Computed values

Within r2SCAN+rVV10, the reaction SiH3(NiPr2) → SiH3* + NiPr2* (dissociative adsorption) on molybdenum (110) surface with half a monolayer of oxygen adsorbed in three-fold hollows in a (2×1) pattern (1.12 nm² cell) (remark: this method missed its lab check on barriers; a barrierless path may exist; a lower path may exist) is found to have a barrier height referenced to the adsorbed state of 1.19 eV, a ΔE_TS with reactants at infinite separation as reference of 0.48 eV, a reverse activation energy of 0.86 eV and an effective energy barrier (largest climb from any state to any later state on the path) of 1.19 eV.
The ligand transfer F* + AlCl(CH3)2 → Cl* + AlF(CH3)2, which hands Cl to a top Zn atom (originally bonded to 5 F; already with 1 Cl in place of as many F) on ZnF2 surface with (110) orientation (1.65 nm² cell) was studied in HSE06-D3(BJ)//r2SCAN+rVV10 (remark: r2SCAN+rVV10 missed its lab check on barriers; a higher saddle may lie on the way; a lower path may exist; other bonds change too), where its reaction barrier with respect to the path's starting point equals 0.42 eV, its saddle-point energy relative to the separated reactants equals -1.64 eV and its barrier for the reverse step, starting from the adsorbed products equals 0.04 eV.
The reaction Si-O + NH3 → Si-NH2 + H-O of one molecule with one Si-O bond in a-ZrSiO4 (at the bond with the lowest transition state found) was studied in r2SCAN+rVV10 (remark: barely checked against measurements; a learned potential made the glass; probably about 0.2 eV too low, to judge by coupled cluster on molecules; the search is unsure in glasses with a metal; a higher saddle may lie on the way; includes the molecule's move from another atom, where it may react more easily), where its activation energy E_a from the lowest-energy pre-reaction state at the bond equals 1.17 eV.
Within rev-vdW-DF2//r2SCAN+rVV10, the reaction AlMe2* → AlMe* + Me* (further dissociation; following AlMe3 → AlMe2* + Me*; the grafted Al is bonded to two O of the surface) on bare monoclinic HfO2(-111) (1.31 nm² cell) (remark: not checked against measurements) is found to have an activation energy E_a of 0.85 eV and a reverse activation energy of 0.01 eV.